Computed values

InGaZnO4 in a low-density amorphous state at 4.75 g/cm³, O atom (neighbours Ga at 1.83 Å (which has 4 O), Zn at 2.00 Å (4 O), In at 2.08 Å (5 O)), pristine structure from quench run 1, 1 eV line broadening, absolute energy scale set by the measured peak of ZnO / LAK with a full core hole on r2SCAN geometries (remark: not checked against measurements; a learned potential made the glass) / X-ray absorption cross-section σ at O K-edge peak 1 of 3: 1.05 Mb / O K-edge absorption cross section at the 2nd of 3 peaks: 0.57 Mb / O K-edge NEXAFS cross section at the 3rd of 3 maxima: 0.41 Mb